DFT-LDA run on ZrTi3N4O2 in No. 38 finished: energy of mixing from Zr2N2O and Ti2N2O in the I4/mmm structure = 24.07 meV/atom
DFT-LDA run on ZrTiN2O in No. 42 finished: energy of mixing from Zr2N2O and Ti2N2O in the I4/mmm structure = 28.38 meV/atom